First-principles data

Q: What does ωB97M-V//ωB97X-D3(BJ) give for the gas-phase dissociation EtNH2⁺ → NHEt⁺ (rearranged) + H (parent molecule: ethylamine) (remark: not checked against measurements)?
A: The ΔE_diss(0 K) is 0.75 eV.